First-principles data

With r2SCAN with HSE06 band edges, we obtain for the CdSe(000-1)–PtSi interface (remark: this method failed a lab check: a barrier's change between two contacts on one III–V crystal; this method failed a lab check: a barrier's change between two nitrides or other such compounds on Si or Ge) a Schottky barrier Φn of -0.225 eV and a Schottky barrier Φp of 1.64 eV. Calculations on a TiB2(10-12) [P6/mmm] contact on MgO(100) [Fm-3m] with r2SCAN+rVV10 with HSE06 band edges (remark: this method failed a lab check: a barrier's change between two metals on one substrate) yield a Schottky barrier Φn of 2.13 eV and a Schottky barrier Φp of 4.56 eV.